First-principles data

- amorphous Al74Sr15Zr11 oxide: r2SCAN+rVV10 (remark: a learned potential made the glass) constant-volume specific heat (harmonic approximation, 500 K) 0.788 J/g·K, constant-volume specific heat (harmonic approximation, 600 K) 0.825 J/g·K
- amorphous Si$_{0.215}$C$_{0.785}$:H (21 at.% H, ρ = 2.788 g/cm³): r2SCAN+rVV10 (remark: a learned potential made the glass; the glass is under strong stress) constant-volume specific heat (harmonic approximation, 100 K) 0.144 J/g·K, constant-volume specific heat (harmonic approximation, 150 K) 0.298 J/g·K, constant-volume specific heat (harmonic approximation, 200 K) 0.459 J/g·K, constant-volume specific heat (harmonic approximation, 250 K) 0.616 J/g·K, constant-volume specific heat (harmonic approximation, 300 K) 0.764 J/g·K, constant-volume specific heat (harmonic approximation, 400 K) 1.02 J/g·K
- amorphous Ge–Sb–Te–Se (24 at.% Ge, 43 at.% Sb, 7 at.% Te and 26 at.% Se): r2SCAN+rVV10 (remark: a learned potential made the glass) constant-volume specific heat (harmonic approximation, 500 K) 0.248 J/g·K, constant-volume specific heat (harmonic approximation, 600 K) 0.249 J/g·K
- amorphous Sb–Te–Se (12 at.% Sb, 49 at.% Te and 39 at.% Se): r2SCAN+rVV10 (remark: a learned potential made the glass) constant-volume specific heat (harmonic approximation, 100 K) 0.188 J/g·K, constant-volume specific heat (harmonic approximation, 150 K) 0.209 J/g·K, constant-volume specific heat (harmonic approximation, 200 K) 0.218 J/g·K, constant-volume specific heat (harmonic approximation, 250 K) 0.222 J/g·K, constant-volume specific heat (harmonic approximation, 300 K) 0.225 J/g·K, constant-volume specific heat (harmonic approximation, 400 K) 0.227 J/g·K
- amorphous Ga–As–Se (17 at.% Ga, 50 at.% As and 33 at.% Se): r2SCAN+rVV10 (remark: a learned potential made the glass) constant-volume specific heat (harmonic approximation, 100 K) 0.221 J/g·K, constant-volume specific heat (harmonic approximation, 150 K) 0.270 J/g·K, constant-volume specific heat (harmonic approximation, 200 K) 0.294 J/g·K, constant-volume specific heat (harmonic approximation, 250 K) 0.306 J/g·K, constant-volume specific heat (harmonic approximation, 300 K) 0.313 J/g·K, constant-volume specific heat (harmonic approximation, 400 K) 0.321 J/g·K
- amorphous AlGeO$_{x}$ (Al:Ge = 59:41): r2SCAN+rVV10 (remark: a learned potential made the glass) constant-volume specific heat (harmonic approximation, 500 K) 0.779 J/g·K, constant-volume specific heat (harmonic approximation, 600 K) 0.818 J/g·K
- amorphous Ga–Ge–Sb–Te (8 at.% Ga, 12 at.% Ge, 14 at.% Sb and 66 at.% Te): r2SCAN+rVV10 (remark: a learned potential made the glass) constant-volume specific heat (harmonic approximation, 100 K) 0.175 J/g·K, constant-volume specific heat (harmonic approximation, 150 K) 0.195 J/g·K, constant-volume specific heat (harmonic approximation, 200 K) 0.204 J/g·K, constant-volume specific heat (harmonic approximation, 250 K) 0.208 J/g·K, constant-volume specific heat (harmonic approximation, 300 K) 0.210 J/g·K, constant-volume specific heat (harmonic approximation, 400 K) 0.213 J/g·K
- amorphous BZnSiO$_{x}$ (B:Zn:Si = 42:40:18): r2SCAN+rVV10 (remark: a learned potential made the glass) constant-volume specific heat (harmonic approximation, 500 K) 0.813 J/g·K, constant-volume specific heat (harmonic approximation, 600 K) 0.864 J/g·K